Simulation summary

We ran rev-vdW-DF2//r²SCAN+rVV10 on the reaction AsH2* + H* → AsH* + H2(g) (elimination from an adsorbed fragment; the group's H leaves with the other site's H) at the two atoms of one dimer (Ge-AsH2 and Ge-H) on otherwise H-terminated Ge(001)-(2×1) (2.56 nm² cell) (remark: not checked against measurements; its electronic state is in doubt; the path's product lies well above the lowest) and found that its reverse barrier (from the adsorbed products) is -0.06 eV.